Simulation summary

crystal	space group	functional	lowest Γ-point optical vibrational wavenumber [cm^-1]	highest Γ-point phonon frequency without LO–TO splitting [cm^-1]
trigonal Nb15VAl7SiC8	P3m1, trigonal	r2SCAN	87	651